Calculated properties

a Ge dangling bond (backed by two Ge and one O) with Al in place of the Ge near the interface of GeO2 on Ge(001), 0.8 Å into the Ge from interface 1 by HISS (remark: one site in one model; the defect moves or rebonds away from this site; a hybrid's energy for a metal is a doubtful reference; not checked against measurements) => passivation reaction energy (negative if exothermic) exchanging atoms with fcc Al and Ge (Fermi level at mid-gap of Ge) -2.74 eV